Calculated properties

crystal; space group; case; method; remark; result
a-InGaZnO (In:Ga:Zn = 1:4:1); -; "O atom (bonded to 1 In and 2 Ga; 3.01 Å from the defect) at an O vacancy holding two H (charge +2; as one H on metal and a hydroxyl; the missing O was bonded to 1 In, 1 Ga and 1 Zn; nearest metals Ga at 2.1 Å, Zn at 2.2 Å, In at 2.7 Å, Ga at 2.8 Å and Zn at 3.1 Å)"; HSE06 on r²SCAN geometries; "such values missed their lab check; a learned potential made the glass"; quadrupole coupling C_Q of ¹⁷O 6.76 MHz
Cu; Fm-3m; cleavage through a sheet of Ag on Cu sites in the (100) plane, 3.92 Ag per nm² or 1 per 4 primitive cells of the plane, neutral cell, cut between atomic planes 1.79 Å apart; r²SCAN; -; "traction (at a rigid opening of 0.25 Å) 16.3 GPa; traction (at a rigid opening of 0.45 Å) 20.8 GPa; traction (at a rigid opening of 0.56 Å) 21.4 GPa; traction (at a rigid opening of 0.65 Å) 21.0 GPa; traction (at a rigid opening of 0.9 Å) 18.5 GPa; traction (at a rigid opening of 1.4 Å) 11.6 GPa"
•Si≡O3 defect near the interface of SiO2 on Si-strained Si0.75Ge0.25(110); -; 4.3 Å into the amorphous SiO2 from interface 2, total charge 0, reaction: Si-H + HF → Si-F + H2; r²SCAN; "one path at one site in one model; not checked against measurements"; "energy of the initial state relative to the neutral passivated site alone and HF in the gas -0.33 eV; energy of the transition state relative to the neutral passivated site alone and HF in the gas 1.24 eV; reaction energy from separated reactants to separated products -1.45 eV"
third transition state in the aqueous cleavage of the Si-O bond of Si(NH2)3-OSiH3 (a cluster model of silicon oxynitride) by H3PO4 with H3O⁺; -; "3 further explicit waters, etchant at 1 mol/L, its parts already together, associative path; at this point: Si-O forms and H transfer"; B3LYP-D4/C-PCM; -; "Si-O distance (bond to the leaving group) 1.621 Å; magnitude of the imaginary frequency 89 cm-1; Si-O distance (forming bond) 2.910 Å; angle between the forming bond and the bond to the leaving group 172 degrees"
a-InGaZnO (In:Ga:Zn = 1:2:1); -; O atom (bonded to 2 In, 1 Ga and 1 Zn at 2.12 to 2.22 Å), melt-quench model no. 6, without defects; LAK on r²SCAN geometries; "such values missed their lab check; a learned potential made the glass"; quadrupole coupling C_Q of ¹⁷O 4.10 MHz
Ge-I; -; S-vacancy complex (VGe–SGe), at the measured lattice, charge +1, spin 1/2, about Cs symmetry, nucleus: Ge with 4 Ge at 2.44 to 2.48 Å, 2.48 Å from the atom with the most spin, mean of 2 alike; HSE; "probably depends on the cell's size; sensitive to the k-mesh; rough, as it's sensitive to the k-mesh; the isotropic part lacks core polarization"; "isotropic ⁷³Ge hyperfine coupling a -6.37 MHz; axial ⁷³Ge hyperfine coupling b (A∥ = a + 2b) -2.48 MHz"
initially clean Mo(100) with 20.2 Cl atoms added per nm²; -; recoil ejection of Cl from the surface, T = 0 K, cell area A = 0.79 nm², outward recoil ⊥ surface, Cl bound to 1 surface Mo, height −2.27 Å relative to the topmost atom; r²SCAN+rVV10 on r²SCAN geometries; the same calculation in r2SCAN missed its lab check on differences between elements' cohesive energies; frozen-atom removal energy (to take neutral Cl far away with every atom frozen) 3.94 eV
C on Ga's site with added H near the interface of Al2O3 on GaN(0001); -; at a depth of 3.3 Å in GaN, measured from interface 1 between its Ga face (0001) and Al2O3; HSE; "one site in one model; not checked against measurements"; binding energy (positive if bound) relative to interstitial H 5.1 Å into the GaN (Fermi level at the CBM of GaN) 2.93 eV
an N vacancy near the interface of pseudomorphic Al0.25Ga0.75N on GaN(0001); -; 1.6 Å into the GaN from interface 1, the Ga face, (0001), of GaN against Al0.25Ga0.75N, total charge +1, reaction: the N vacancy + H2 → 2 H on its cations; r²SCAN + transition-state theory with a kT/h prefactor; "one path at one site in one model; not checked against measurements"; "log10 of the zero-point-corrected reverse rate per second (at 125 °C) -11.7; log10 of the zero-point-corrected reverse rate per second (at 400 °C) -1.4"
free-standing (0001) film of hexagonal La2O3, space group P-3m1, 6 cation layers thick; -; hkl for a, b, c = 3.9, 3.9, 6.1 Å, (2×2) lateral supercell, no adsorbates, 2 Sr_La and 1 V_O in each 53 Å² surface cell, dopants in cation layer 1; r²SCAN+rVV10; this method missed its lab check; segregation energy from the film's middle (negative if favorable) -0.210 eV per Sr
SiCl2* → SiCl* + Cl* on the Mo/Si-terminated (110) surface of tetragonal MoSi2; -; -; harmonic transition-state theory on rev-vdW-DF2; this method missed its lab check on barriers; "log10 of the forward rate constant in s⁻¹ (200 °C) 11.4; log10 of the forward rate constant in s⁻¹ (300 °C) 11.7; log10 of the forward rate constant in s⁻¹ (400 °C) 11.8; log10 of the backward rate constant in s⁻¹ (300 °C, per site at unit coverages) 8.4; log10 of the reaction probability per collision from the gas (300 °C) 0.0"
4H-SiC; P63mc; Cl on C's site next to interstitial N, 4H polytype, charge -1, spin 1/2, on the hexagonal site of C, about Cs symmetry, nucleus: Cl with 3 Si at 1.94 to 2.41 Å and 1 N at 2.16 Å, part of the defect, 1.94 Å from the atom with the most spin; r²SCAN on HSE06 geometries; "the isotropic part lacks core polarization; in a test radical the isotropic part was over 25% off the all-electron value"; "isotropic ³⁵Cl hyperfine coupling a 22.1 MHz; axial ³⁵Cl hyperfine coupling b (A∥ = a + 2b) 2.83 MHz"
amorphous oxide of Ga and Zn in the atomic ratio 5:1; -; "Ga atom (bonded to 5 O; 3.08 Å from the defect) at an O vacancy holding one H (charge +1; as H on metal; the missing O was bonded to 3 Ga; nearest metals Ga at 1.7 Å, Ga at 2.7 Å, Ga at 2.8 Å, Ga at 3.1 Å and Ga at 3.4 Å)"; LAK on r²SCAN geometries; "such values missed their lab check; a learned potential made the glass"; quadrupole coupling C_Q of ⁷¹Ga 16.3 MHz
β-Si3N4(0001) with 6.0 Si-H and 6.0 NH per nm²; -; one impact of a neutral 50 eV Ar atom, incident along the normal, on a line that passes 0.10 Å from H 0.6 Å above the top and 0.53 Å from N 0.2 Å below the top, slab at 0 K; r²SCAN molecular dynamics; one trajectory, not a mean; greatest recoil energy of any of the slab's H atoms 5.84 eV
[Ru(HO2)3(H2O)3]⁺(aq); -; "distorted octahedral, singlet, ligand bound by 3 O, protonated at O ×3; ligand, in any protonation state: peroxide"; ωB97M-V/SMD//B3LYP-D4 with no outer waters; a structure keeps a stray imaginary mode; "HOMO energy -10.237 eV; LUMO energy (may be a diffuse state) -1.483 eV; continuum solvation energy -340.0 kJ/mol; dipole moment (about the center of mass) 9.63 D"
reaction Al(CH3O)I2* → Al(CH3O)I* + I* on Al-terminated D023-ZrAl3(110); -; -; harmonic transition-state theory on rev-vdW-DF2; this method missed its lab check on barriers; "log10 of the forward rate constant in s⁻¹ (200 °C) 11.8; log10 of the forward rate constant in s⁻¹ (300 °C) 11.9; log10 of the forward rate constant in s⁻¹ (400 °C) 11.9; log10 of the backward rate constant in s⁻¹ (300 °C, per site at unit coverages) 11.8; log10 of the reaction probability per collision from the gas (300 °C) 0.0"
Si(001)–SiO2 interface model 3; -; "added B atom (bonded to 3 Si at 1.98 to 2.04 Å; 1.2 Å into the Si from the interface) at a Si dangling bond (backed by three Si, a centre of the Pb family) with B in place of the Si (charge 0; 1.2 Å into the Si from the interface) in a stack"; HSE; one small model of the interface; intrinsic-atomic-orbital (IAO) charge of B (ground state) -0.51 e
Pt(111) (clean surface); -; "Cl atom (in BCl2; bonded to B) of the adsorbed product of the step BCl3 → BCl2* + Cl*, adsorbed at a surface density of 0.94 × 10¹⁴ per cm²"; r²SCAN ΔSCF on r²SCAN+rVV10 geometries; "not checked against measurements; the program warned about the relaxation's electronic state; the product may have lower forms"; "core-level Cl 2p3/2 binding-energy shift (relative to Cl bonded to B in gaseous BCl3, after adding the adsorbate-free surface's work function) -2.75 eV; initial-state part of the Cl 2p3/2 shift (relative to Cl bonded to B in gaseous BCl3, after adding the adsorbate-free surface's work function) -0.04 eV; final-state (screening) part of the Cl 2p3/2 shift (relative to Cl bonded to B in gaseous BCl3, after adding the adsorbate-free surface's work function) -2.71 eV"
α-cristobalite SiO2(101) with 4.9 single silanols per nm²; -; "band of the Si-O stretch of OH bonded to Si (mixed with the bend of OH bonded to Si; motion of the slab's own bonds; 5 modes per cell) at the reacting site before the step O-H* + Hf(MeCp)2Me(OMe) → O-Hf(MeCp)2(OMe)* + CH4, 1.6 nm² cell"; GGA-PBEsol; "not checked against measurements; rough, from few k-points"; infrared intensity (per cell, summed over both in-plane directions) 610 km/mol
the aqueous cleavage of the Al-N bond of Al(OH)F(H2O)-NHAl(OH)2(H2O) (a cluster model of AlN) by H3PO4; -; 3 further explicit waters, etchant at 1 mol/L, a path on which the metal first binds the new group; r²SCAN-D4/SMD//B3LYP-D4; "this method missed its lab check; no saddle was found, so a constrained structure stands in for it; includes the metal's uptake of water; the metal may hold too few waters; forms with a further bridge, which can be much lower, were left out"; Gibbs energy of the second transition state relative to the separated reactants (Al-N breaks, 25 °C) -19.4 kJ/mol
Si-Cl bond cleavage in Si(SiH3)3-Cl (cluster model of halogen-etched Si) by aqueous HF2⁻; -; 3 additional explicit H₂O, etchant at 1 mol L⁻¹, associative reaction path; DLPNO-CCSD(T)/CBS//B3LYP-D4 plus ωB97M-V/SMD solvation; this method missed its lab check; "Gibbs energy barrier at 25 °C (largest rise from the reactants or any minimum reached first) 25.0 kJ/mol; log10 of the Eyring rate per bond in s⁻¹ (25 °C, 1 mol/L of etchant) 8.4"
AlCpCl adsorbed on Al/Ru-terminated RuAl(110); -; -; rev-vdW-DF2; "an adsorbate's ring lies on the surface, and has nearly left its metal; some starts fell apart, so it may be short-lived"; "net Bader charge on the adsorbate 0.08 e; work function change on adsorption (one adsorbate per 1.01 nm²) 0.03 eV; highest harmonic wavenumber of the adsorbate 3086 cm-1"
(110) CuCl surface; -; reaction Cu* + CH3CN(g) → Cu(CH3CN)* at a top Cu atom (originally bonded to 3 Cl), 1.60 nm² slab cell; HSE06-D3(BJ)//r²SCAN+rVV10; "not checked against measurements; the whole slab distorted, so it may not be the real surface"; reaction energy of the ligand's uptake -0.87 eV
5-coordinated surface site of ScF3 (100); -; ligand transfer F* + SiCl4 → Cl* + SiFCl3, which hands Cl to a top Sc atom (originally bonded to 5 F), 1.62 nm² slab cell; RPBE//r²SCAN+rVV10; "r2SCAN+rVV10 missed its lab check on barriers; a more strongly bound state lies off this path"; overall barrier (largest rise from any state to a later one, desorption included) 0.96 eV